Simulation summary

With revTPSS, we obtain for a neutral S vacancy (site 3 of 4) in TaW2MoS8 (P-6m2) (36-atom cell) a density of states N(E) averaged over approximately EF ± 0.4 eV of 0.186 states/eV per atom. With DFT (PBE), we obtain for Ni incorporated on the Co sublattice (Ni_Co) (site 4 of 4) in Co₉Ta₂Ti (P4/mmm, no. 123) (11.1% Ni-doped) a density of states N(E) averaged over approximately EF ± 0.4 eV of 1.012 states/eV per atom. Calculations on Sb incorporated on the Se sublattice (Sb_Se) (site 2 of 3) in Pt₂SnSe₆ (P3̄m1, no. 164) (16.7% Sb-doped) with DFT (PBEsol) yield a density of states N(E) averaged over approximately EF ± 0.4 eV of 0.292 states/eV per atom. With r2SCAN meta-GGA, we obtain for a neutral vacancy on the Sn sublattice (V_Sn) in SnCu₆Ge (Pmm2, no. 25) (32-atom simulation cell) a density of states N(E) averaged over approximately EF ± 0.4 eV of 0.274 states/eV per atom. With DFT (PBE), we obtain for the neutral H interstitial (Hᵢ) in ZnNiCaP₂ (I4̄m2, no. 119) (25-atom simulation cell) a density of states N(E) averaged over approximately EF ± 0.4 eV of 0.345 states/eV per atom. With DFT (PBEsol), we obtain for ThSb₂ (Cmme, no. 67) ((110) biaxial strain, ε∥ = +1.5%) a density of states N(E) averaged over approximately EF ± 0.4 eV of 0.449 states/eV per atom. With LAK, we obtain for O incorporated on the N sublattice (O_N) (next to 3 Mo and 3 W) in Mo₃WN₄ (P6̄m2, no. 187) (25% O-doped) a density of states N(E) averaged over approximately EF ± 0.4 eV of 0.424 states/eV per atom. With DFT (PBEsol), we obtain for a neutral vacancy on the C sublattice (V_C) (next to 1 Si) in Pt₂Si₃C₃Sn₂ (P3m1, no. 156) (40-atom simulation cell) a density of states N(E) averaged over approximately EF ± 0.4 eV of 0.232 states/eV per atom. Calculations on a neutral Nb-on-Mo antisite in NbMoB4 (Pmmm) (24-atom cell) with DFT-LDA yield a density of states N(E) averaged over approximately EF ± 0.4 eV of 0.390 states/eV per atom. With DFT (PBEsol), we obtain for SnAl₄Cu₄Pd (Cm, no. 8) a density of states N(E) averaged over approximately EF ± 0.4 eV of 0.221 states/eV per atom. Calculations on AlW₂N (P6₃/mmc, no. 194) with r2SCAN meta-GGA yield a density of states N(E) averaged over approximately EF ± 0.4 eV of 0.481 states/eV per atom. With r2SCAN meta-GGA, we obtain for Mn incorporated on the W sublattice (Mn_W) in MoWSi₄ (Imma, no. 74) (16.7% Mn-doped) a density of states N(E) averaged over approximately EF ± 0.4 eV of 0.126 states/eV per atom.